Calculated properties

formula	space group	theory	quadrupole coupling size (Mn) [MHz]	highest NQR line (Mn) [MHz]
V₃CrMn	Cmcm	r²SCAN	2.05	0.595